With HSE06+D3(BJ), we obtain for C12H16Cl2AgN4O2 (P-1) a volume of 10.2 Å^3/atom.

With PBEsol, we obtain for PdSb$_3$Sr (I4mm, No. 107) a volume of 26.6 Å^3/atom.

Calculations on Gd$_2$LaOSn (P4/mmm, No. 123) with r²SCAN (remark: not the ground state) yield a volume of 23.9 Å^3/atom.

With r²SCAN, we obtain for Ba$_4$O$_{12}$RuSn$_2$Ti (R-3m, No. 166) a volume of 14.3 Å^3/atom.